Simulation summary

Calculations on F-precovered Mo(110) (10.7 F per nm²) with adsorbed SiH₃ (A = 1.12 nm²) with RPBE//rev-vdW-DF2 (remark: the same calculation in rev-vdW-DF2 missed its lab check on clean surfaces; the layer rearranges into a higher form than its reference, and a lower one may exist; an adsorbed state may be short-lived; the layer has a lower arrangement that the search missed) yield a reaction energy of formation from gaseous SiH₄ and gaseous H₂ of -1.26 eV and a change in E_ads with respect to the pristine surface (positive = less strongly bound) of 0.35 eV.

With r²SCAN on HSE06 geometries, we obtain for the boron–chromium complex (B_{Si}–Crᵢ) in Si (charge +1, spin 2, about Cs symmetry, nucleus: Cr with 1 B at 2.23 Å and 9 Si at 2.47 to 2.82 Å, part of the defect and with the most spin) (remark: transition-metal guests' couplings missed their lab check; the orbital term is left out, and may be large; in a test radical the isotropic part was over 25% off the all-electron value) an A_iso(⁵³Cr) of 8.41 MHz and an axial part (A∥ − A_iso)/2 of the ⁵³Cr hyperfine tensor of 1.79 MHz.

With LDA, we obtain for few-layer MoS₂ (N = 3) with an AbA-BcB-CaC stacking pattern (stacking listed bottom to top, anions in uppercase, symmetric dual-gate doping, electronic temperature 300 K, fixed atomic positions) (remark: not checked against measurements) a share of the conduction electrons in layer 1 from the bottom at n2D = 1×10¹³ cm⁻² of 0.42, a share of the conduction electrons in layer 2 from the bottom at n2D = 1×10¹³ cm⁻² of 0.42, a share of the conduction electrons in layer 3 from the bottom at n2D = 1×10¹³ cm⁻² of 0.16, a share of the conduction electrons in layer 1 from the bottom at n2D = 3×10¹³ cm⁻² of 0.41, a share of the conduction electrons in layer 2 from the bottom at n2D = 3×10¹³ cm⁻² of 0.40 and a share of the conduction electrons in layer 3 from the bottom at n2D = 3×10¹³ cm⁻² of 0.19.

With HSE06-D3(BJ)//r²SCAN+rVV10, we obtain for the etch step *InF4 + *O + HF(g) + HF(g) → *InF4-F + *O-H + HF(g) (HF splitting its H-F bond over InF4 and O, with a second HF as the proton's relay) on fluorinated bixbyite In2O3(111), with 10.1 F per nm² (1.78 nm² cell) (remark: not checked against measurements; a barrierless path may exist; a higher saddle may lie on the way; other bonds change too; the saddle covers only a later part of the step; the saddle may be that of another motion; the surface has many forms, and lower ones may exist) an activation energy Ea, referenced to the adsorbed state of 0.62 eV and an effective activation energy Ea,eff (largest uphill climb from any state to a later one, desorption included) of 1.17 eV.

With PBEsol on r²SCAN+rVV10 geometries, we obtain for Mg-doped anatase TiO₂ with 1 Mg on the Ti sublattice and 2 H at interstitial sites per 16 f.u. (most stable of the configurations tested, unstressed, P1 space group, axes in the ideal anatase setting with a ≤ b) (remark: not checked against measurements) an average Born effective charge of O along the a axis of -3.08 e, a mean O BEC along b of -3.09 e, a mean O Born charge Z* parallel to the c axis of -2.66 e, an average Born effective charge of H along the a axis of 0.57 e, a mean H BEC along b of 0.73 e and a mean H Born charge Z* parallel to the c axis of 0.44 e.

With HISS, we obtain for interstitial H in a non-crystalline In-Ga-Zn mixed oxide (In:Ga:Zn = 4:2:3 by moles of metal) (model 6 (168 atoms/cell), Fermi level at EC, reservoir ½H₂) (remark: a learned potential made the glass; the activation energy is too high, to judge by measurements; the highest saddle's energy is only estimated) a ΔEf(min) + ΔEm(long-range) for charge state +1 of 0.43 eV.

Calculations on Al(C2H5) adsorbed on Al-terminated θ-CuAl2(001) with rev-vdW-DF2 yield an adsorbate net charge from Bader charge analysis of 0.35 e, a change in work function due to adsorption of one adsorbate per 1.46 nm² of 0.01 eV and a highest adsorbate normal-mode frequency (harmonic approximation) of 2983 cm-1.

Calculations on one O atom filling a single Ir vacancy 3.5 Å beneath the Si-terminated (011) facet of IrSi (shortest axis b, longest axis c, oxygen relaxes out of the lattice site) with BEEF-vdW on rescaled rev-vdW-DF2 geometries (remark: the same calculation in rev-vdW-DF2 missed its lab check on pure metals) yield an E_f(O_Ir) referenced to H₂O(g) − H₂(g) and solid Ir of 2.10 eV.